According to r²SCAN, Se4Ta2Tl in P-3m1 has a formation energy of -0.85 eV per atom.
According to PBEsol, on the structure from HSE06, CaO2 in I4/mmm has an electronic permittivity in PBEsol of 3.41.
At the HSE06 level, C2Cs2MgO6 in R-3m shows a calculated band gap of 5.45 eV.
At the PBE level, CaGa2Pd2 in I4/mmm (wavelength: 633, thickness: 10) shows a chroma C* of 18, a share of sunlight that a flat surface absorbs of 31 %, a transmittance of daylight through a film 10 nm thick of 45 %, a width of the hyperbolic range of photon energy of 0.00 eV and a contrast of the reflectance between polarisations at 633 nm of 10 points.
According to r²SCAN, Fe4Nb4Si7 in I4/mmm has a largest atomic moment of 1.62 μB, a magnetisation of 0.00 T, a size of the spin polarisation at Fermi level of 0.0 % and a lead of parallel spins over the best other order of -23 meV per magnetic atom.
According to r²SCAN, BaIO6Y in P312 has a density of 4.91 g/cm³, an energy above competing phases of 28 meV/atom and a cohesive energy of 4.79 eV/atom.
According to G0W0 with the Bethe-Salpeter equation (from r2SCAN), Ca2ILiO6 in R-3 has an energy of the lowest direct exciton by G0W0 and the Bethe-Salpeter equation of 4.74 eV and a calculated binding energy of the exciton that the optical gap counts of 1.35 eV.
At the r²SCAN level, AuBiLi in F-43m shows a least plasma energy over polarisations of 5.78 eV, a share of sunlight that a flat surface absorbs of 42 %, a plasmonic quality −ε1/ε2 at 633 nm of 0.00, a reflectance at 633 nm of 44 % and a transmittance of daylight through a film 10 nm thick of 45 %.